DFT results

Calculations on an ordered monolayer of the phosphonic acid C12H11O3P (R-PO(OH)2 → RPO3H* + ½ H2, R = biphenyl-4-yl) on bare Cu(111) (4.55 molecules per nm², 2 per cell) with rev-vdW-DF2 (remark: this kind of calculation missed its lab check; such tilts were far too large) yield an average angle between the molecular tails and the surface normal of 2.5 deg.
With ωB97X-D3(BJ), we obtain for gaseous SnH2(NHMe2)⁻ (doublet, in loosely held pieces, anion of: (dimethylamine)dihydridotin) a ZPE of 2.815 eV.
With HSE06-D3//r²SCAN+rVV10, we obtain for RuO4 adsorbed on hydroxylated α-Al2O3(0001), with 15.3 bridging OH per nm² (coverage 0.73 per nm², intact) (remark: not checked against measurements; the gap nearly closes, so it's sensitive to the cell and method) an adsorption energy, defined as E(adsorbate/surface) − E(surface) − E(free adsorbate) of -0.63 eV.
With r²SCAN+rVV10, we obtain for a free-standing (001) film of 6 cation layers cut from non-polar orthorhombic (Pbcn) Hf0.5Zr0.5O2 (indexed on a 5.0 × 5.7 × 5.2 Å cell, Hf and Zr in alternate planes, bare) (remark: this method missed its lab check) an expansion (+) or contraction (−) of the 1–2 cation layer spacing relative to bulk (numbering starts at the outermost layer, both faces averaged) of -1.5 %, an expansion (+) or contraction (−) of the 2–3 cation layer spacing relative to bulk (numbering starts at the outermost layer, both faces averaged) of 1.4 % and an expansion (+) or contraction (−) of the 3–4 cation layer spacing relative to bulk (numbering starts at the outermost layer, both faces averaged) of -1.1 %.
Calculations on a primary knock-on sulfur atom in moly disulfide (MoS2) (polytype 2H, knock-on atom with 3 bonds to Mo, 150-atom box at 0 K, r2SCAN+rVV10 cell parameters, knock-on direction roughly 3° from [000-1] and 128° away from heading toward a bonded neighbor, Mo atom 4.7 Å ahead lying 0.2 Å off the launch axis) with r²SCAN molecular dynamics yield a largest single-atom E_kin excluding the struck atom, following a recoil of 17.2 eV of 2.4 eV, a largest single-atom E_kin excluding the struck atom, following a recoil of 20.6 eV of 4.1 eV and a largest single-atom E_kin excluding the struck atom, following a recoil of 24.8 eV of 6.5 eV.
With ωB97M-V//r²SCAN+rVV10 with a CCSD(T) cluster correction, we obtain for the reaction N-H* + SiMe3(NEt2) → N-SiMe3* + HNEt2 (first ligand exchange) on β-Si3N4(0001) substrate with reactive-site densities of 6.0 NH2/nm² and 6.0 NH/nm² (1.50 nm² surface cell) (remark: not checked against measurements) a ΔE_ads before reaction (negative if bound) of -0.68 eV and a reaction energy ΔE, separated reactants → separated products of -0.45 eV.
With r²SCAN+rVV10, we obtain for Ru(EtCp)2 adsorbed on bare Ru(0001) (intact molecule, surface coverage 0.99 nm^-2) (remark: at best metastable, as a reacted form is lower in r2SCAN+rVV10) a total Bader charge summed over the adsorbate atoms, net of nuclear charge of -0.05 e and a work function change upon adsorption of -1.75 eV.
With HISS + one-dimensional multiphonon theory with HSE06 coupling, we obtain for a W substitutional on In (W_In) in indium gallium zinc oxide (InGaZnO4) (space group P2/m, No. 10) (cation-ordered model, 6-fold O-coordinated In site, mean neighbour distance 2.19 Å, spin moment 1 μB at charge +2 and 2 μB at charge +1) (remark: other routes probably dominate; such values missed their lab check badly, and real capture can be far faster) a direct nonradiative multiphonon electron capture cross section at T = 300 K, initial charge state +2 of 2.2e-14 cm².
With r²SCAN, we obtain for C substituting for Al in an off-center position in Al3 Ru2 (space group I4/mmm, No. 139) (Al 2a site) (remark: not checked against measurements) a ΔEf relative to the most stable C site (Ru-rich limit set by E_f = 0 for a native defect) of 1.83 eV, a ΔEf relative to the most stable C site (Al-rich limit set by E_f = 0 for a native defect) of 2.65 eV and a defect formation energy relative to the lowest-energy C site, with chemical potentials halfway between their extremes of 1.94 eV.
Calculations on the reaction Rh(CH2CHCH2)(CO)2(g) + 1/4 O2(g) → Rh(s) + 5/6 CH3CHCH2(g) + 5/2 CO(g) with ωB97M-V with measured sublimation enthalpies (remark: this method missed its lab check) yield an enthalpy change of the reaction at 298 K of -1.04 eV.
Calculations on a vacancy–Li defect pair (V_Si–Li_i) in elemental silicon (Si) (spin-polarized, total moment 2 μB at charge state +1 and 3 μB at charge state 0) with HSE (remark: the spin is unsure; one vibration describes it poorly; such values missed their lab check) yield a Huang–Rhys factor in charge state +1, starting from the geometry of charge state 0 of 11, an effective vibrational quantum ħΩ at charge +1 along the generalized coordinate Q between charge states +1 and 0 of 15 meV, a Huang–Rhys factor in charge state 0, starting from the geometry of charge state +1 of 10, an effective vibrational quantum ħΩ at charge 0 along the generalized coordinate Q between charge states +1 and 0 of 20 meV and an emission bandwidth at 0 K for electron capture by a center of charge +1 of 0.10 eV.
With rev-vdW-DF2, we obtain for the band of the antisymmetric N-H stretch of NH2 bonded to Al and Hf (one mode per cell) at the reacting site after the step N-H* + HfCl4 → N-HfCl3* + HCl on AlN(10-10) surface with each top-layer Al capped by one NH2 and each top-layer N by one H (cell area 0.9 nm²) (remark: not checked against measurements; the product may have lower forms) an IR band intensity per simulation cell (electric field along the surface normal) of 0.0 km/mol.
Calculations on cleavage of the Fe(CO)–H bond in gas-phase FeH(CO) with PBE0-D3(BJ)//ωB97X-D3(BJ) (remark: not checked against measurements; a ground state's spin is unsure) yield an energy required to break the bond at T = 0 K of 3.05 eV.
With r²SCAN molecular dynamics, we obtain for a primary knock-on silicon atom in carborundum (SiC) (space group P63mc, No. 186) (4H structure, one of the nonequivalent lattice sites, 4-fold coordinated by C, 192-atom simulation cell, T = 0 K, initial velocity along [0 1 -1 0.21] at 68° to a nearest-neighbor direction, aimed 1.7 Å wide of the Si atom 2.6 Å ahead) (remark: not checked against measurements; from the kinematics of one head-on collision with a free atom) a lowest Xe ion impact energy that can deliver the threshold recoil for any residual damage of 40.8 eV and an electron beam energy threshold for any lasting displacement damage of 245 keV.
Calculations on Co/Si-terminated CoSi(100) with adsorbed CH2CCC with r²SCAN+rVV10//rev-vdW-DF2 (remark: the same calculation in rev-vdW-DF2 missed its lab check; the slab's lower magnetic state isn't used) yield a formation energy referenced to gas-phase CH4 and H2 of 6.17 eV.
With r²SCAN, we obtain for an O atom (neighbours Zn at 1.94 Å (which has 4 O), Ga at 1.96 Å (5 O), Zn at 2.03 Å (6 O), Zn at 2.07 Å (5 O)) in amorphous In-Ga-Zn-O (In:Ga:Zn = 2:1:2) (pristine, quenched model 3) (remark: not checked against measurements; a learned potential made the glass) an initial-state contribution to the O 1s binding energy shift from the average over O atoms in the defect-free film of -0.15 eV.
Calculations on the 180° domain wall parallel to (10-10) in ZnS (wurtzite, P6_3mc) (IDB* boundary on {10-10}, -2% equibiaxial strain ⊥ c) with LDA on r²SCAN+rVV10 geometries (remark: not checked against measurements) yield an EDW of 207.5 mJ/m² and a domain-wall migration barrier per unit area of 326.9 mJ/m².
Calculations on polar orthorhombic ZrO2 (space group 29) with cation-site Sc at 6.25% and compensating O vacancies on 1.56% of the O sublattice ((111) thin film under -2% biaxial strain, one quasirandom Zr30Sc2O63 supercell) with HSE06 on r²SCAN+rVV10 geometries (remark: not checked against measurements) yield a calculated band gap (counting any defect levels) of 4.88 eV.
With r²SCAN ΔSCF, we obtain for a Cl–H defect pair (Cl_S–H_i) in tungstenite (tungsten(IV) sulfide) (space group P63/mmc, No. 194) (2H polytype, at the measured lattice, charge 0, atom: W with 1 H at 1.62 Å and 5 S at 2.38 to 2.39 Å, 1.6 Å from the defect) (remark: such values missed their lab check, which had only other elements) a W 4f core-electron binding energy shift (ΔCEBE) relative to the pristine lattice of -0.67 eV, an initial-state W 4f binding-energy shift with respect to the pristine crystal of -0.73 eV and a final-state contribution to the W 4f core-level shift relative to the perfect crystal of 0.06 eV.
With B2GP-PLYP-D3(BJ)//ωB97X-D3(BJ), we obtain for gaseous ReMe4 (name: tetramethylrhenium) (remark: not checked against measurements) an adiabatic IP of 6.12 eV, a vertical EA of 0.45 eV, an EA_ad of 0.71 eV and a vertical photodetachment energy of the anion of 0.88 eV.
With transition-state theory on ωB97M(2)//PBE0-D3(BJ), we obtain for the gas-phase reaction Pd(iPr-amd)2 + H2O → Pd(OH)(iPr-amd) + HiPr-amd (iPr-amd: N,N'-diisopropylacetamidinato) (remark: not checked against measurements; the saddle lies below the separated products; the barrier from the reactants' complex may be much higher) a lg(k′/s⁻¹) at 200 °C and 100 Pa coreactant partial pressure, pseudo-first-order of -2.6, a lg(k′/s⁻¹) at 300 °C and 100 Pa coreactant partial pressure, pseudo-first-order of -1.1 and a lg(k′/s⁻¹) at 400 °C and 100 Pa coreactant partial pressure, pseudo-first-order of -0.6.
Calculations on the aqueous reaction H3PO4 + Ti(OH)3(OSi(OH)3) → Si(OH)3(OP(O)(OH)2) + Ti(OH)4 (undissociated molecules at 1 mol/L in pure water, no explicit solvent) with r²SCAN-D4/SMD//B3LYP-D4 (remark: checked against only a few measurements) yield a change in Gibbs energy on reaction at 25 °C of 12.1 kJ mol⁻¹.
With rev-vdW-DF2, we obtain for MoO2Br2 adsorbed on Si-precovered Mo(110) with 10.7 Si atoms per nm² (surface cell area 1.12 nm²) (remark: this method missed its lab check on clean surfaces; an adsorbed state may be short-lived; it may split as it lands) a change in adsorption energy relative to the clean surface (positive = weaker binding) of 3.06 eV.
With rev-vdW-DF2, we obtain for the reaction Al(CH3CH(CH2)CH3)Cl* → AlCl* + CH3CH(CH2)CH3* on Al-terminated θ-CuAl2(001) a dTS(Al-C), breaking bond of 2.90 Å, a ν_imag of the transition state (magnitude, slab frozen) of 83 1/cm and a ΔZPE‡ (forward) of -0.02 eV.